{"compound": "Ni2InBi", "space_group": "P-6m2", "system": "Ge substituting for Bi (site 1 of 2), 1 in 9", "method": "LDA", "remark": "doubtful: it includes the strain energy of another functional's geometry", "substitution energy [eV]": -0.55}
{"compound": "V2MoSi", "space_group": "No. 131", "system": "chromium on the vanadium site (Cr_V), 1 out of 16", "method": "PBEsol", "substitution energy [eV]": 0.21}
{"compound": "Ti2AlN", "space_group": "No. 194", "system": "gallium on the aluminum site (GaAl), 1 out of 8", "method": "PET-OMat-S (machine-learned potential)", "substitution energy [eV]": -0.09}
{"compound": "La2STe2", "space_group": "No. 36", "system": "selenium on the tellurium site (SeTe) (10-fold site), 1 out of 12", "method": "r2SCAN", "substitution energy [eV]": -0.64}
{"compound": "ordered GaP0.75As0.25", "space_group": "No. 6", "system": "silicon on the phosphorus site (SiP) (site 5 of 6), 1 out of 12", "method": "HSE06", "remark": "doubtful: it includes the strain energy of another functional's geometry", "substitution energy [eV]": 2.16}
{"compound": "UAl3", "space_group": "Pm-3m", "system": "Si substituting for Al, 1 in 24", "method": "PBEsol", "remark": "not the ground state", "substitution energy [eV]": -0.52}
{"compound": "TiV5", "space_group": "No. 12", "system": "scandium on the titanium site (Sc_Ti), 1 out of 4", "method": "HSE06", "substitution energy [eV]": 0.57}
{"compound": "thortveitite-type Sc2Ge2O7", "space_group": "C2/m", "system": "Si substituting for Ge, 1 in 6", "method": "HSE06", "substitution energy [eV]": -3.59}
{"compound": "Sr5As3", "space_group": "No. 193", "system": "germanium on the arsenic site (GeAs), 1 out of 12", "method": "r²SCAN+D3(BJ)-ATM", "substitution energy [eV]": 1.69}
{"compound": "HfGeO4", "space_group": "I41/a", "system": "Re substituting for Hf, 1 in 10", "method": "PBEsol", "remark": "doubtful: two programs disagree under PBEsol", "substitution energy [eV]": 9.19}
{"compound": "TlSe-type thallium monosulfide", "system": "zinc on the thallium site (ZnTl) (4-fold site), 1 out of 16", "method": "PET-OMat-S (machine-learned potential)", "substitution energy [eV]": -0.56}
{"compound": "Ti8C5", "space_group": "No. 166", "system": "silicon on the carbon site (SiC) (site 3 of 3), 1 out of 10", "method": "PBEsol", "substitution energy [eV]": 3.62}
{"compound": "ordered V3Sn0.5Ge0.5", "space_group": "No. 200", "system": "zinc on the germanium site (Zn_Ge), 1 out of 4", "method": "PBEsol", "substitution energy [eV]": 1.91}
{"compound": "niobium diselenide (NbSe2)", "space_group": "No. 194", "system": "cobalt on the niobium site (CoNb) (site 2 of 2), 1 out of 12", "method": "rVV10", "substitution energy [eV]": 2.31}
{"compound": "Ti2Ni2Cu2InAl", "space_group": "No. 115", "system": "tantalum on the titanium site (TaTi) (14-fold site), 1 out of 8", "method": "HSE06", "substitution energy [eV]": 0.64}
{"compound": "NbW3Se8", "space_group": "No. 44", "system": "iron on the tungsten site (FeW) (site 1 of 2), 1 out of 6", "method": "r²SCAN+rVV10", "substitution energy [eV]": 1.27}
{"compound": "SrAg3Ga2", "space_group": "No. 191", "system": "lead on the gallium site (PbGa), 1 out of 12", "method": "r2SCAN", "substitution energy [eV]": 0.56}
{"compound": "magnesium aluminum oxide (MgAl2O4)", "space_group": "No. 63", "system": "hydrogen on the oxygen site (HO) (next to 4 Al), 1 out of 40", "method": "r2SCAN", "substitution energy [eV]": 7.95}
{"compound": "CaPd12Sn3", "space_group": "No. 123", "system": "gallium on the tin site (GaSn) (site 2 of 2), 1 out of 6", "method": "PET-MAD-S 1.6 (machine-learned potential)", "substitution energy [eV]": 0.14}
{"compound": "BTO (BaTiO3)", "space_group": "No. 38", "system": "arsenic on the titanium site (AsTi), 1 out of 6", "method": "HSE06", "remark": "doubtful: it includes the strain energy of another functional's geometry", "substitution energy [eV]": 7.59}
{"compound": "Ge4C", "space_group": "P-1", "system": "In substituting for Ge (site 4 of 4), 1 in 24", "method": "r²SCAN+D3(BJ)", "substitution energy [eV]": 1.05}
{"compound": "Ga3Al4N7", "space_group": "No. 8", "system": "silicon on the gallium site (SiGa) (site 3 of 3), 1 out of 6", "method": "MACE-MPA-0 (machine-learned potential)", "substitution energy [eV]": -1.03}
{"compound": "Ta2Co", "space_group": "No. 140", "system": "molybdenum on the cobalt site (MoCo), 1 out of 8", "method": "r²SCAN+rVV10", "substitution energy [eV]": 2.07}
{"compound": "VRh2Ga", "space_group": "No. 123", "system": "ruthenium on the rhodium site (Ru_Rh), 1 out of 16", "method": "HSE06", "remark": "doubtful: the cells may differ in a second way, such as a distortion that only some of them made, so their differences needn't come from the stated change", "substitution energy [eV]": -0.06}